DFT results

Formula	Symmetry	System	Functional	Remark	Result
BaAg$_2$Te$_2$	Pnma	(001) surface, outermost layer BaTe, subsurface Ag, from the bulk band edges	HSE	-	electron affinity (EA) 2.34 eV
CaSc$_2$TiO$_6$	R3	Ti vacancy	r²SCAN with HSE06 band edges	-	emission linewidth at 300 K for electron capture by the -3 charge state 0.63 eV
chalcopyrite InAlAs2	I-42d	In on Al's site, in the growth that favours it most	r²SCAN+rVV10 with HSE06 band edges	-	energy of formation for net charge 0 with the electron chemical potential at the VBM 0.10 eV
Ba$_5$Ga$_5$Sn	P$\bar{6}$m2	(10$\bar{1}$0) surface, outermost layer a half layer of Ba, subsurface 2 Ga	r²SCAN	-	work function Φ 1.98 eV
chalcopyrite BeGeN$_2$	-	Ge vacancy	r²SCAN with HSE06 band edges	-	N$_{unpaired}$ (q = -3) 1; N$_{unpaired}$ (q = -4) 0.00
Tb$_4$N$_2$Se$_3$	C2/m	neutral N vacancy, N-rich	r²SCAN	-	formation energy before geometry optimization 4.35 eV
ordered In$_{0.125}$Al$_{0.875}$N	Cm	Si substitutional on Al, 4b site (0.25, 0.25, 0.5), in equilibrium with the compound's decomposition products	r²SCAN with HSE06 band edges	-	E$_{form}$ (E$_F$ at midgap) -0.02 eV
LiBiO$_2$	P4/nmm	-	r²SCAN+rVV10	-	E$_{form}$ -1.58 eV per atom
YAl$_2$Ge$_2$	P$\bar{3}$m1	neutral Al vacancy, Al-rich	r²SCAN	-	formation energy before geometry optimization 0.20 eV
Na$_2$BeSiO$_4$	P2$_1$/c	Al substitutional on Be	r²SCAN with HSE06 band edges	further charges may be stable	N$_{unpaired}$ (q = +1) 0.00; N$_{unpaired}$ (q = 0) 1
BeSe$_{0.108}$S$_{0.892}$	F$\bar{4}$3m	randomly mixed alloy	r²SCAN	-	average Be–S bond length 2.11 Å; average Be–Se bond length 2.20 Å
HgRh$_2$Se$_4$	Fd$\bar{3}$m	La substitutional on Hg	DD-RSH-CAM	further charges may be stable	donor level (+/0) above E$_v$ 0.92 eV; donor level (+/0) below E$_c$ 0.01 eV